Q: What does MACE-MPA-0 (machine-learned potential) give for CuMoNbRu (P2/m, monoclinic)?
A: The lowest optical phonon at the zone centre (negative if imaginary) is 73.15 cm⁻¹.

Task: estimate the r²SCAN result for AsIn₆P₅ (Pmm2, orthorhombic).
Answer: lowest optical phonon at the zone centre (negative if imaginary) 46.49 cm⁻¹, mean lattice thermal conductivity at 300 K 38.80 W/(m K) and mean lattice thermal conductivity at 300 K with a single isotope of each element 38.97 W/(m K)

Q: What does PET-OMAD-S (machine-learned potential) give for AuKS (Cmcm, orthorhombic)?
A: The lowest optical phonon at the zone centre (negative if imaginary) is 37.94 cm⁻¹.

Task: estimate the r²SCAN result for CoO₂Se₂Sr₂Zn (P3m1, trigonal) (remark: not the ground state).
Answer: lowest optical phonon at the zone centre (negative if imaginary) 58.05 cm⁻¹

Q: What does PET-OMat-S (machine-learned potential) give for CdHg₂Te₅Zn₂ (R3m, rhombohedral)?
A: The lowest optical phonon at the zone centre (negative if imaginary) is 18.35 cm⁻¹, the mean lattice thermal conductivity at 300 K is 1.359 W/(m K), the lattice thermal conductivity across the c axis at 300 K is 1.576 W/(m K), the lattice thermal conductivity along the c axis at 300 K is 0.925 W/(m K) and the mean lattice thermal conductivity at 300 K with a single isotope of each element is 1.368 W/(m K).

Task: estimate the GGA-PBEsol result for CuIr₂Zn₄ (Cmmm, orthorhombic).
Answer: lowest optical phonon at the zone centre (negative if imaginary) 82.35 cm⁻¹, electron-phonon coupling constant λ 0.171 and electrons' mean free path at 300 K 22.92 nm

Q: What does PBEsol+D3(BJ) give for alpha-Li₂O (+4.5% axial strain in the [001] direction)?
A: The lowest optical phonon at the zone centre (negative if imaginary) is 452.0 cm⁻¹.

Task: estimate the GGA-PBEsol result for Sn2TaNbO7 (Cm).
Answer: lowest optical phonon at the zone centre (negative if imaginary) 49.14 cm⁻¹, mean electronic relative permittivity 6.604 and long-wavelength refractive index (mean over directions) 2.570

Q: What does MACE-MPA-0 (machine-learned potential) give for Na2SbInTe4 (P2/m)?
A: The lowest optical phonon at the zone centre (negative if imaginary) is 33.15 cm⁻¹.

Task: estimate the MACE-MPA-0 (machine-learned potential) result for CdHg₂In₃O₃Sb₃ (Cm, monoclinic).
Answer: lowest optical phonon at the zone centre (negative if imaginary) 25.03 cm⁻¹

Q: What does HSEsol give for AlCr₂Mn₃ (P4/mmm, tetragonal) (+3% biaxial strain in (001), no Poisson relaxation)?
A: The lowest optical phonon at the zone centre (negative if imaginary) is 99.40 cm⁻¹.

Q: What does r²SCAN give for GeSn (Imm2, orthorhombic) (+1.12% shear, axes [010] and [100])?
A: The lowest optical phonon at the zone centre (negative if imaginary) is 37.34 cm⁻¹.

Q: What does vdW-DF-cx give for AlNbTa (Imma, orthorhombic)?
A: The lowest optical phonon at the zone centre (negative if imaginary) is 45.06 cm⁻¹.

Task: estimate the HSE result for KO₂PdRb (C2/m, monoclinic).
Answer: lowest optical phonon at the zone centre (negative if imaginary) 69.85 cm⁻¹

Task: estimate the GGA-PBEsol result for Mg3Te2Se (Immm).
Answer: lowest optical phonon at the zone centre (negative if imaginary) 66.86 cm⁻¹

Task: estimate the GGA-PBEsol result for Br₂Cs (C2/m, monoclinic).
Answer: lowest optical phonon at the zone centre (negative if imaginary) 14.77 cm⁻¹